Q: What does SOGGA11 give for platinum-site palladium (Pd_Pt) in LiLaPtSn (F-43m) (1 in 8) (remark: doubtful: the cell isn't fully relaxed)?
A: The calculated largest energy gap near the Fermi level is 0.885 eV and the calculated E_LUMO − E_HOMO is 0.885 eV.

Task: estimate the r2SCAN result for a neutral niobium vacancy defect (Vac_Nb) in K₃Nb₂BiO₉ (P-3m1) (30-atom cell).
Answer: calculated largest energy gap near the Fermi level 0.432 eV and calculated E_LUMO − E_HOMO 0.000 eV

Task: estimate the LDA result for Al₂B₄N₅As (R3).
Answer: calculated largest energy gap near the Fermi level 3.154 eV and calculated E_LUMO − E_HOMO 3.154 eV

Task: estimate the HSE06 result for a neutral F interstitial in KAgRuF6 (P312) (27-atom cell) (remark: doubtful).
Answer: calculated largest energy gap near the Fermi level 1.494 eV

Q: What does HSE06 give for tin-site gallium (Ga_Sn) (site 2 of 2) in Sn₂BiTaO₆ (R3) (1 in 8)?
A: The calculated largest energy gap near the Fermi level is 1.223 eV, the calculated E_LUMO − E_HOMO is 1.223 eV, the net spin magnetization integrated over the cell is 1 μB and the largest local magnetic moment (spin contribution) is 0.161 μB.

Task: estimate the HISS result for phosphorus-site silicon (Si_P) (site 3 of 4) in Ga₄Al₃P₇ (I-4m2) (14.3% Si) (remark: doubtful).
Answer: calculated largest energy gap near the Fermi level 0.432 eV, net spin magnetization integrated over the cell 0.333 μB and largest local magnetic moment (spin contribution) 0.158 μB

Task: estimate the vdW-DF-cx result for a neutral zinc antisite on the cadmium site (Zn_Cd) (site 2 of 2) in MgCd₂ZnS₄ (I-4) (32-atom cell).
Answer: calculated largest energy gap near the Fermi level 1.765 eV and calculated E_LUMO − E_HOMO 1.765 eV

Q: What does LDA give for MgHg₂Zn₅S₈ (P3m1)?
A: The calculated largest energy gap near the Fermi level is 0.496 eV and the calculated E_LUMO − E_HOMO is 0.496 eV.